formula & system & functional & remark & result \\
\hline
otherwise H-covered 4H-SiC(0001) with bilayer steps & reaction SiH3CH3(g) → SiH2CH3* + H* (dissociative adsorption) at two neighbouring atoms of a step's edge (bare C and bare C), 2.62 nm² cell & RPBE//r2SCAN+rVV10 & not checked against measurements & E_ads of the unreacted molecule (negative = bound) 0.16 eV; reaction energy with the separated reactants as the zero of energy, to the product -2.93 eV \\
amorphous Ga-Zn oxide (Ga:Zn = 1:1) & Ga atom (bonded to 4 O; 3.50 Å from the defect) at an O vacancy (charge 0; the missing O was bonded to 1 Ga and 2 Zn; nearest metals Ga at 1.4 Å, Zn at 1.5 Å, Zn at 1.8 Å, Ga at 3.3 Å and Ga at 3.4 Å) & DFT-r2SCAN & not checked against measurements; a learned potential made the glass; with the core hole its sign may differ & Ga 1s binding energy shift in the initial-state approximation, relative to the Ga mean in the pristine film 0.02 eV; initial-state Ga 1s core-level shift (CLS) from the same atom's binding energy in the pristine structure 0.00 eV \\
Pca2_1 Hf₀.₅Zr₀.₅O₂(001) ferroelectric capacitor with RuAl(110) top and bottom electrodes in short circuit & 8 cation planes thick, ordered alloy, CsCl-type RuAl strained to fit the film, abrupt single-domain model, polarization counted from cubic fluorite, with 1/2 O removed and 1/2 F added for each outermost cation at its top interface, polarized away from the top interface & PBEsol on r2SCAN+rVV10 geometries & not checked against measurements; includes any change in the interface's reconstruction & energy change from the stoichiometric interface (relative to O2 and F2 at 0 K, uncorrected) 0.29 eV per O replaced \\
a rearranged form of bare C54-TiSi2(001), after adsorbing 3.8 O per nm² & 1.57 nm² cell & r2SCAN+rVV10 & a rebuilt layer, which a real surface needn't reach & average Bader charge, before surface modification, on surface Ti atoms that receive 1 added O 1.24 e; mean net atomic charge (Bader) after modification, surface Ti with 1 added O neighbours 1.35 e; average bond length d_avg of unbroken back bonds to Si and Ti (pre-modification, surface Ti that bonds to 1 added O) 2.661 angstrom; bond distance averaged over the intact back bonds from surface Ti carrying 1 added O to its Si and Ti neighbors, after modification 2.672 angstrom \\